Calculated properties

compound & symmetry & functional & result \\
\hline
Ba2U3S8 & C2/m & HSE & calculated least direct gap 2.15 eV \\
Na$_{2}$BaPa$_{2}$O$_{7}$ & I4/mmm, tetragonal & r2SCAN shifted to the HSE06 gap & refractive index at long wavelengths 1.87; electronic permittivity 3.51; refractive index at 589 nm 1.91; birefringence at long wavelengths 0.040; birefringence at 589 nm 0.040; Abbe number 37 \\
AgGeF$_{6}$ & P$\bar{1}$, triclinic & r2SCAN shifted to the HSE06 gap & refractive index at long wavelengths 1.59; electronic permittivity 2.51; refractive index at 589 nm 1.62; birefringence at long wavelengths 0.166; birefringence at 589 nm 0.199; Abbe number 18 \\
Li$_{2}$CuTaS$_{4}$ & Pmn2$_{1}$, orthorhombic & r²SCAN & volume 21 Å³ per atom \\
NaLi2(NH)(NH2) & Pm & r²SCAN & mean Bader basin volume (Na) 9.4 Å³; mean Bader basin volume (Li) 3.1 Å³; mean Bader basin volume (N) 20.8 Å³; mean Bader basin volume (H) 4.7 Å³ \\
TiPt2Zn2 & C2/m & r²SCAN & permittivity at 633 nm (ε1) 3.3; permittivity at 633 nm (ε2) 25 \\
LaVO4 & I41/a & r²SCAN & electron density of states mass 5.2 m_e; effective density of conduction states at 300 K 3e+20 per cm³; distance to the next conduction band 0.00 eV; hole mass 3.1 m_e; hole density of states mass 8.4 m_e; effective density of valence states at 300 K 6.1e+20 per cm³ \\
SrPt4P6 & C2/c & r²SCAN & field gradient Vzz (Sr) -3.55 ×10²¹ V/m²; field gradient's asymmetry (Sr) 0.41; quadrupole coupling size (Sr) 26.2 MHz; highest NQR line (Sr) 4.31 MHz \\
BaMg$_{11}$Ag & C2/m, monoclinic & r²SCAN & interband ε2 (0.5 eV) 134; interband ε2 (0.75 eV) 74; interband ε2 (1 eV) 42; interband ε2 (1.25 eV) 41; interband ε2 (1.5 eV) 35; interband ε2 (2 eV) 15 \\
In$_{6}$Ga & C2/m, monoclinic & r²SCAN & states at the Fermi level 0.46 per eV per atom \\
NaCa$_{2}$TcN$_{4}$ & Pmn2$_{1}$, orthorhombic & r²SCAN & hole mass (along a) 4.2 m_e; hole mass (along c) 5.6 m_e; hole mass (along b) 9.3 m_e \\
Ca4IrGa12 & Im-3m & r²SCAN & shear modulus 31.5 GPa; Young's modulus 81.7 GPa; Poisson ratio 0.30; density 6.07 g/cm³; hydrostatic bulk modulus 67.0 GPa; universal anisotropy index 0.01 \\
Ir$_{2}$PdGa$_{3}$ & P4/mmm, tetragonal & r²SCAN & volume 14 Å³ per atom \\
Fr$_{2}$MnI$_{6}$ & Fm$\bar{3}$m, cubic & r2SCAN+U+rVV10 & colour CIELAB (L*) 39; colour CIELAB (a*) -11; colour CIELAB (b*) 2; colour CIELAB (C*) 12 \\
HfNbCAs & P6$_{3}$mc, hexagonal & r²SCAN & shear modulus 134 GPa; Young's modulus 328 GPa; Poisson ratio 0.23; density 9.92 g/cm³; hydrostatic bulk modulus 198 GPa; universal anisotropy index 0.25 \\
KNaV2O6 & C2/c & r²SCAN & electron density of states mass 18 m_e; effective density of conduction states at 300 K 1.9e+21 per cm³; distance to the next conduction band 0.00 eV; hole mass 17 m_e; hole density of states mass 18 m_e; effective density of valence states at 300 K 1.9e+21 per cm³ \\